Computed values

formula	symmetry	system	method	remark	result
TiVI$_6$	#162	+1% uniaxial strain along [0001], other dimensions held	PBE+D3(BJ)	-	density of states within about 0.2 eV of the Fermi level 0.531 states/eV per atom; spin polarisation near the Fermi level 52.68 %; largest spin moment on one atom 2.145 μB; energy relative to the unstrained cell 0.491 meV/atom; uniaxial stress, positive in tension 0.483 GPa
RbFePO4	P21	-	r2SCAN	-	net moment 0.00 μB per atom
D022 titanium trialuminide	-	-	PBEsol	-	density of states within about 0.2 eV of the Fermi level 0.436 states/eV per atom; mean Fermi velocity 4.599 10⁵ m/s; Drude plasma energy (mean over directions) 4.251 eV; Drude plasma energy (in the basal plane) 4.363 eV; Drude plasma energy (along c) 4.018 eV; resistivity times mean free path, ρλ (mean over directions) 14.26 10⁻¹⁶ Ω m²
CoNiAl$_2$	#6	-0.8% biaxial strain in the (001) plane	PET-OMat-S (machine-learned potential)	-	volume 12.2 Å³ per atom
GeSiC$_2$	#156	+1.2% biaxial strain in the (11-20) plane	PBEsol	-	mean in-plane stress, positive in tension 5.895 GPa
ZrNb$_5$C$_6$	#12	-	MACE-MPA-0 (machine-learned potential)	-	shear modulus (Hill average) 178.3 GPa; Young's modulus (Hill average) 451.1 GPa; Poisson's ratio (Hill average) 0.265; longitudinal speed of sound in a polycrystal 8.655 km/s; transverse speed of sound in a polycrystal 4.894 km/s; elastic Debye temperature 714.4 K
Ti$_4$NbC$_2$N$_3$	#160	-	GFN1-xTB (tight binding)	-	volume 8.9 Å³ per atom
In$_6$AlGaSe$_8$	#38	on the lattice of In6AlGaTe8	PBE	doubtful	mean electron mass 0.42 electron masses